At the MS0 level, Ni at the Fe position in D019 Fe3Ge (1 in every 18 substituted) shows a near-Fermi-level density of states (DOS, window half-width ≈ 0.4 eV) of 0.553 states/eV per atom, a spin polarisation in the vicinity of the Fermi level of -13.35 %, a cell spin magnetic moment of 38.01 μ_B and a largest atomic spin magnetic moment of 2.345 μ_B.

According to MACE-MPA-0 (machine-learned potential), Fe2Pt2Pd5 intermetallic [C2/m] has a softest optical mode frequency at q = 0 (negative if unstable) of 73.44 cm⁻¹.

At the DFT (PBEsol) level, Cd at the Sc position in Y2ScAg intermetallic [P4/mmm] (1 in every 8 substituted) shows a near-Fermi-level density of states (DOS, window half-width ≈ 0.4 eV) of 1.353 states/eV per atom.

According to DFT (PBEsol), Zr2S [P-3m1] has an elastic stiffness coefficient c33 of 227.7 GPa, an elastic stiffness coefficient c44 of 60.00 GPa, an isotropic Poisson ratio (VRH) of 0.335, a polycrystalline longitudinal sound velocity of 5.624 km/s, a transverse acoustic velocity vT in polycrystalline form of 2.799 km/s and a Debye temperature from elastic constants of 346.3 K.

According to DFT (PBEsol), a neutral Ni vacancy defect in Pt4Ni intermetallic [I4/m] (30 atoms/cell) has a mean outward NN displacement Δr around the defect of -0.021 Å and a maximum change in position of a host atom of 0.027 Å.

According to r2SCAN meta-GGA, Sc at the Ti position in L12 TiIr3 (1 in every 8 substituted) has a substitutional energy of 0.5 eV.

At the PBEsol+DMFT level, CaFe2Si2 [I4/mmm] shows a maximum dynamically screened moment of a d shell in the paramagnetic state of 1.161 μ_B and a maximum short-time (τ = 0) d-shell moment of 2.017 μ_B.

At the HSE06 hybrid DFT level, the (1 1 0) surface of Ni5CuAl4 intermetallic [P4/mmm] (6.1 Å thick film) shows a calculated band gap Eg of 0.0 eV.

According to DFT-LDA, the (110) surface of TiPd2Zn3 [P4mm] (4.5 Å film) (remark: doubtful) has a work function Φ of 4.3 eV.

At the PET-OMAD-S (machine-learned potential) level, Y at the Sc position (next to 4 As and 2 Se) in Sc5As2Se2 [Cmce] (1 in every 20 substituted) shows a substitutional energy of 0.5 eV.

At the PET-OMAD-S (machine-learned potential) level, the (010) surface of Al6PAs5 [Cm] (12.0 Å film) shows a specific surface energy of 0.8 J/m².

At the r2SCAN meta-GGA level, a neutral Co vacancy in Ru6CoAg [P4/mmm] (32-atom cell, from the pure elements) shows a formation energy of 2.8 eV.

According to optPBE-vdW, a neutral Fr vacancy defect in Fr2NaAsBr6 [Fm-3m] (40 atoms/cell) (remark: doubtful: the moment doesn't fit the electron count, so bands are partly filled on this k-mesh) has a cell spin magnetic moment of 0.887 μ_B and a largest atomic spin magnetic moment of 0.026 μ_B.

At the DFT (PBEsol) level, In at the Ga position (site 2 of 3) in Ca2Au3Ga4Al intermetallic [C222] (1 in every 12 substituted) shows a near-Fermi-level density of states (DOS, window half-width ≈ 0.4 eV) of 0.403 states/eV per atom.

According to HSE06 hybrid DFT, neutral antisite In on the Sb sublattice (site 3 of 3) in In2Ga2PSb3 [P3m1] (32 atoms/cell) has a calculated energy gap between occupied and unoccupied states of 0.000 eV.

According to PET-OMat-S (machine-learned potential), Mg at the Mn position in Ti2MnPd9 intermetallic [P4/mmm] (1 in every 4 substituted) has a substitutional energy of -1.0 eV.